1. amorphous InGaZnO4, reaction Ga-O + CH3OH → Ga-OCH3 + H-O of one molecule with one Ga-O bond, at one 1.84 Å bond picked for a low transition state, with the attacked Ga bonded to 4 O, and the leaving O to 3 Ga at angles of 114° and 152° to the bond: r2SCAN+rVV10 (remark: a learned potential made the glass) zero-point correction ΔE_ZPE for the intact molecule adjacent to the bond before reaction (vs. isolated molecule and pristine glass) 0.11 eV
2. As₂Se₃ in the amorphous state, reaction As-Se + HCl → As-Cl + H-Se of one molecule with one As-Se bond, one site selected for a low-lying transition state and product, d(As–Se) = 2.43 Å, ∠As–Se–As = 88°, attacked As with 3 Se neighbors, leaving Se with 2 As: r2SCAN+rVV10 (remark: a learned potential made the glass) zero-point correction ΔE_ZPE for the intact molecule adjacent to the bond before reaction (vs. isolated molecule and pristine glass) 0.04 eV, ZPE correction to the reaction energy (from the gas-phase molecule and pristine glass) 0.04 eV